## monoclinic HfO2, defect pair of W replacing Hf and interstitial H, ground-state structure at each charge state q
HSE06 results
remark: the supercell may bias an open shell's anisotropy; not checked against measurements
lowest principal value of the force dipole tensor at defect charge q = 0 (positive when it dilates the crystal): -6.1 eV
second-largest principal component of the elastic dipole tensor for charge state 0 (positive if the defect expands the lattice): -2.7 eV
maximum eigenvalue of the elastic dipole tensor P_ij for q = 0 (positive = expansive): -0.4 eV

## 4H-SiC in #186, interstitial Ga, lowest-energy structure on the migration pathway
r2SCAN results
remark: a rival form or path lies close; not checked against measurements
lowest eigenvalue of the elastic dipole tensor in charge state +1, with the Fermi level at the VBM (positive for lattice expansion): 18.8 eV
elastic dipole tensor, middle principal component, q = +1, E_F at VBM, positive if the defect expands the lattice: 19.2 eV
most positive principal value of the elastic dipole tensor for charge state +1, Fermi level pinned at the VBM (positive for an expansive defect): 26.2 eV